Simulation summary

At the LAK on r2SCAN geometries level, an O atom (bonded to 1 In, 2 Ga and 1 Zn at 1.92 to 2.35 Å) in In-Ga-Zn oxide (amorphous, 2:1:2 metal atomic ratio) (defect-free, quenched sample 5) (remark: such values missed their lab check; a learned potential made the glass) shows a NQCC C_Q for ¹⁷O of 2.27 MHz. At the DD-PBE0 on HSE06 geometries level, Ca on the Al site (Ca_Al) in alpha-Al2O3 (R-3c) (charge 0, spin 1/2, about C1 symmetry, nucleus: Al with 6 O at 1.80 to 2.03 Å, 1.96 Å from the atom with the most spin) (remark: the isotropic part lacks core polarization) shows an isotropic component of the aluminum-27 hyperfine interaction of -15.7 MHz and a b(²⁷Al) = (A_∥ − A_iso)/2 of -0.53 MHz. At the r2SCAN on HSE06 geometries level, C on O's site next to Cl on O's site in monoclinic ZrO2 (P21/c) (charge -2, spin 1/2, on the O site with 4 Zr at a mean 2.21 Å and the O site with 3 Zr at a mean 2.09 Å, about C1 symmetry, nucleus: Zr with 7 O at 2.06 to 2.28 Å, 3.11 Å from the atom with the most spin) (remark: not checked against measurements; the sign means little, as η is near 1) shows a ⁹¹Zr quadrupole coupling constant C_Q of 7.06 MHz. At the r2SCAN+rVV10 level, the reaction CH3* + H* → CH4(g) (recombinative desorption) at two bonded surface atoms (In-CH3 and Sb-H) on otherwise clean (110)-oriented InSb surface (1.80 nm² cell) shows a change in activation barrier due to zero-point energy of -0.05 eV and a zero-point energy correction to the reaction energy to the separated products of 0.08 eV. At the PBEsol level, the band of the symmetric C-H stretch of CH3 bonded to O (one mode per cell) at the reacting site before the step OMe* + H* → MeOH (earlier: MeOH dissociates at a bond to H) on bare Rh(111) (1.0 nm² cell) (remark: such values missed their lab check in r2SCAN+rVV10) shows a harm. freq. of 2932 cm-1. According to rev-vdW-DF2, SiH3Cl(ad) → SiH2Cl(ad) + H(ad) on Ni/Si-terminated NiSi(111) precovered with PF3 at 2.6 × 10¹⁴ cm⁻² (1.16 nm² cell) (remark: this method missed its lab check on clean surfaces' barriers; an adsorbed state may be short-lived) has an activation energy from the adsorbed reactant of 0.49 eV. At the RPBE on r2SCAN geometries level, one impact of a neutral 50 eV Ar atom on Si(100)-2×1 fully covered by Cl-Si-Si-Cl dimers (incident at 55° from the normal, on a line that passes 0.91 Å from Cl 1.9 Å above the top and 1.65 Å from Si 1.2 Å below the top, slab at 0 K, at the moment of the greatest force on the projectile) (remark: not checked against measurements; one trajectory, not a mean) shows an E_pot − E_pot(slab at rest, projectile at ∞) of 17.28 eV. According to HSE06, a Zr–In defect pair (Zr_Hf–In_Hf) in monoclinic HfO2 (charge 0, spin 1/2, about C1 symmetry, nucleus: O with 2 Hf at 2.03 to 2.08 Å and 1 In at 2.09 Å, 2.72 Å from the atom with the most spin) has a ¹⁷O isotropic hyperfine coupling constant of -6.54 MHz, an anisotropic part b of the ¹⁷O hyperfine interaction (A∥ = a_iso + 2b) of -5.38 MHz, a ¹⁷O quadrupole coupling constant of -2.58 MHz, an EFG asymmetry parameter η of 0.73, a Voronoi spin population of the atom of 0.030 electrons and a s-projected spin magnetization within the atom's PAW sphere of 0.001 electrons. According to LAK on r2SCAN geometries, an O atom (bonded to 2 Ga and 2 Zn; to 1 Ga and 2 Zn without the defect; 2.69 Å from the defect) at an O vacancy (charge +2; the missing O was bonded to 1 Ga and 3 Zn; nearest metals Zn at 2.0 Å, Zn at 2.0 Å, Ga at 2.2 Å, Zn at 2.8 Å and Ga at 3.0 Å) in In-Ga-Zn oxide (amorphous, 1:3:6 metal atomic ratio) (remark: such values missed their lab check; a learned potential made the glass; includes a lasting rearrangement of the glass) has a NQCC C_Q for ¹⁷O of 2.26 MHz. According to TASK on r2SCAN geometries, 3C-SiC:Mg (F-43m, [Mg] = 1.5×10²¹ cm⁻³, 3.12% of C sites) (periodic array of neutral dopants, at the undoped r2SCAN lattice, site symmetry 3m, no spin-orbit coupling) (remark: not checked against measurements; another form is close in energy, and other methods may prefer it; other states lie between the host-like edges) has a calculated bandgap from the top of the filled bands to the bottom of the empty bands in the doped cell, on the sampled k-mesh of 0.412 eV. At the rev-vdW-DF2//r2SCAN+rVV10 level, the removal of one surface atom as GeBr4(g) on Ge(111) with one H on every top Ge atom after H→Br exchange of 4.8 per nm² (1.25 nm² cell) (remark: not checked against measurements; an upper bound) shows a lowest removal energy found among the sites, with any ligands supplied by the surface of 4.62 eV. At the HISS level, a vacancy on the Zn sublattice (V_Zn) in cubic ZnS (net spin 0 μB at charge 0 and 1 μB at charge -1) (remark: one charge is never the lowest (negative U); one vibration describes it poorly; such barriers missed their lab check, and real ones can be far lower) shows a classical electron capture barrier at charge 0 from the configuration coordinate diagram of 0.00 eV. At the r2SCAN level, Ag at an Ti site in a-TiB2 (mean over sites) (remark: not checked against measurements; a learned potential made the glass; some hops differ from the host atom's; sites were chosen for an easy hop of the host's atom) shows a vacancy binding energy, E_b, with a neighbouring Ti vacancy (positive if attractive) of 0.16 eV and an excess activation energy of vacancy-mediated hopping over Ti's own (hop barrier difference less vacancy binding) of -1.26 eV. According to RPBE on r2SCAN geometries, interstitial Fe (Fe_i) in Ti2AlN (titanium aluminum nitride) (P6_3/mmc) has a local magnetic moment on Fe of 1.42 Bohr magnetons. According to r2SCAN, a Zn atom (bonded to 4 O; 3.76 Å from the defect) at an O vacancy with one H 2.3 Å away (charge -1; as H on metal; the missing O was bonded to 1 Ga and 3 Zn; the metals nearest to the vacant site are Zn at 1.3 Å, Ga at 1.5 Å, Zn at 2.0 Å, Zn at 2.4 Å and Zn at 3.5 Å) in amorphous oxide of Ga and Zn in the atomic ratio 1:5 (remark: not checked against measurements; a learned potential made the glass; metals trap two of the electrons, and in HSE06 such forms are almost never as stable as charge +1; without the cell's charged background, about 0.2 eV higher per unit of positive charge; with the core hole its sign may differ) has an initial-state contribution to the Zn 1s binding energy shift from the average over Zn atoms in the defect-free film of -0.29 eV and a Zn 1s binding energy shift without final-state effects, relative to the same atom in the absence of the defect of 0.01 eV. According to ωB97M-V//ωB97X-D3(BJ), an intermediate of the gas-phase ligand exchange Ni(CH2CHCH2)2 + SiH3N(CH3)2 → Ni(CH2CHCH2)(N(CH3)2) + SiH3CH2CHCH2 (singlet, with both the old and the new bonds) (remark: not checked against measurements) has an enthalpy at 298 K with respect to the infinitely separated reactants of 56.5 kJ/mol.